DFT results

When the (100) surface plane of Ti4Nb4Zn (space group I4/mmm) (film 9.4 angstroms in thickness) is calculated with DFT (LDA) (remark: doubtful: it includes the strain energy of another functional's geometry), the specific surface energy is 2.58 J m-2.